Computed values

- Ba2SbH (P4/nmm): DFT (PBEsol) hole effective mass mh* harmonically averaged over directions 0.269 m0
- Pb3SeSTe (C2/c): r2SCAN meta-GGA theoretical E_gap 0.61 eV
- HfSnO4, (001) film, about 10 Å thick (on the ordered crystal's own axes), with S for the outermost O: HSEsol theoretical E_gap 1.84 eV
- Ta-Pd compound Ta3Pd (Pm-3n), substitutional Zn on the Pd site, site fraction 1/8: MS-PBEl average DOS within approximately ±0.4 eV of the Fermi level 0.933 states/eV per atom
- Cd4Hg2Se5Te (P3m1), neutral interstitial H atom, 48 atoms per supercell: DFT (PBEsol) theoretical energy separation between the highest filled and lowest empty states 0.000 eV
- Sc5FeZn4 (P4/mmm): SevenNet-l3i5 (machine-learned potential) mean atomic volume 18.0 Å3/atom
- CdHg3SeTe3 (Amm2), substitutional Cu on the Hg site (next to 1 Se and 3 Te), site fraction 1/12: MACE-MPA-0 (machine-learned potential) substitutional energy 0.11 eV
- CaMgBi (I4/mmm): r2SCAN meta-GGA average DOS within approximately ±0.2 eV of the Fermi level 0.196 states/eV per atom
- Zr3O (P6322), F substituting for O, 1 in 6: HSE06 hybrid DFT substitutional energy 1.97 eV
- Nb-Au compound NbAu2 (I4/mmm): r2SCAN meta-GGA average DOS within approximately ±0.4 eV of the Fermi level 0.659 states/eV per atom
- MgGeO3, thin film exposing the (110) face, with a thickness of about 8 Å: HSE06 hybrid DFT theoretical E_gap 3.65 eV
- AgZnGaTe3 (Cm), (010) surface, 8.7 Å film: MACE-MPA-0+D3(BJ) (machine-learned potential) surface formation energy 0.38 J/m²
- MgLaNO (Pmc21), neutral O vacancy, 32-atom cell, chemical potentials of the pure elements: LAK (remark: doubtful: it includes the strain energy of another functional's geometry) energy of formation 6.50 eV
- Mo2S3Te, W substituting for Mo (next to 4 S and 2 Te) in a sheet, 1 in 12: HSE06 hybrid DFT theoretical max. energy gap near EF 1.887 eV, theoretical energy separation between the highest filled and lowest empty states 1.887 eV
- HfZrNbN2 (R3m), B substituting for N (next to 3 Hf and 3 Zr), 25% B: HSE06 hybrid DFT average DOS within approximately ±0.4 eV of the Fermi level 0.336 states/eV per atom
- Mo-Ru-Al compound Mo2RuAl5 (P4/mmm), substitutional Fe on the Ru site, site fraction 1/4: v2-sregTM (remark: doubtful) total spin magnetic moment of the cell 1.232 μ_B